First-principles data

r2SCAN meta-GGA run on Ge3Si (Pmmn) finished: lattice parameter a = 3.970 angstrom, lattice constant b = 7.939 angstrom, length of lattice vector c = 5.595 angstrom
r2SCAN meta-GGA run on Pt2Pd2SiGe (P4mm, No. 99) finished: lattice parameter a = 3.838 angstrom, length of lattice vector c = 6.321 angstrom, density = 12.55 g/cm^3, average nearest-neighbor distance = 2.376 angstrom, average Pd nearest-neighbor distance = 2.338 angstrom
r2SCAN meta-GGA run on MoSSe, chlorine substituting for selenium (Cl_Se) in a sheet, 1 of 12 replaced finished: lattice parameter a = 3.256 angstrom, lattice constant b = 5.644 angstrom, separation of the outermost nuclei along the surface normal = 3.330 angstrom, ⟨d⟩ from the doped site to its 3 NNs = 2.491 angstrom, per-atom area change ΔA/A_0 = 0.515 %
r2SCAN meta-GGA run on Ti3W3Al2 (R32, No. 155) finished: lattice parameter a = 7.130 angstrom, length of lattice vector c = 8.593 angstrom
GGA-PBEsol run on Al6PAs5 (Cm, No. 8) finished: lattice parameter a = 6.913 angstrom, lattice constant b = 11.97 angstrom, length of lattice vector c = 6.913 angstrom
r2SCAN meta-GGA run on Sn2GeSi3N8 (C2/m, No. 12), lead substituting for germanium (Pb_Ge), 1 of 4 replaced finished: lattice parameter a = 10.15 angstrom, lattice constant b = 5.902 angstrom, length of lattice vector c = 5.885 angstrom, ⟨d⟩ from the doped site to its 6 NNs = 2.224 angstrom, per-atom volume change ΔV/V_0 = 1.900 %
r2SCAN meta-GGA run on Ba4Nb2O9 (P63/m, No. 176) finished: lattice parameter a = 6.089 angstrom, length of lattice vector c = 16.55 angstrom
r2SCAN meta-GGA run on Zr3Ti3Ge2Si (P-62m) finished: lattice parameter a = 7.054 angstrom, length of lattice vector c = 3.750 angstrom, density = 6.069 g/cm^3, average nearest-neighbor distance = 2.684 angstrom, average bond length from Zr to its 11 closest atoms = 2.994 angstrom
r2SCAN meta-GGA run on LaBiRu2O6 (R3, No. 146) finished: lattice parameter a = 5.715 angstrom, length of lattice vector c = 13.09 angstrom
HSE06 hybrid DFT run on Li2TlAsS4 (I-42m, No. 121) finished: lattice parameter a = 6.616 angstrom, length of lattice vector c = 8.362 angstrom, density = 3.824 g/cm^3, average nearest-neighbor distance = 2.389 angstrom, minimum distance between any two atoms = 2.171 angstrom
r2SCAN meta-GGA run on ZrS (P4/nmm, No. 129), tungsten substituting for zirconium (W_Zr), 1 of 16 replaced finished: lattice parameter a = 3.578 angstrom, length of lattice vector c = 5.733 angstrom, ⟨d⟩ from the doped site to its 6 NNs = 2.670 angstrom, per-atom volume change ΔV/V_0 = 1.950 %
r2SCAN meta-GGA run on Nb2Pt9Au (P4/mmm, No. 123) finished: lattice parameter a = 3.984 angstrom, length of lattice vector c = 11.89 angstrom
r2SCAN meta-GGA run on Cd3ZnS3Se (Amm2, No. 38) finished: lattice parameter a = 4.099 angstrom, lattice constant b = 8.243 angstrom, length of lattice vector c = 11.67 angstrom
GGA-PBEsol run on GaAlP2 (Cm, No. 8) finished: lattice parameter a = 6.677 angstrom, lattice constant b = 3.859 angstrom, length of lattice vector c = 12.79 angstrom, density = 3.248 g/cm^3, average nearest-neighbor distance = 2.359 angstrom, average bond length from P to its 4 closest atoms = 2.362 angstrom
r2SCAN meta-GGA run on InB4Sb5 (Imm2, No. 44) finished: lattice parameter a = 3.834 angstrom, lattice constant b = 19.64 angstrom, length of lattice vector c = 5.524 angstrom, density = 6.123 g/cm^3, average nearest-neighbor distance = 2.340 angstrom, minimum distance between any two atoms = 2.281 angstrom
r2SCAN meta-GGA run on Ca4Zn2Al (R-3m, No. 166) finished: lattice parameter a = 5.171 angstrom, length of lattice vector c = 25.38 angstrom, density = 2.697 g/cm^3, average nearest-neighbor distance = 3.147 angstrom, minimum distance between any two atoms = 3.104 angstrom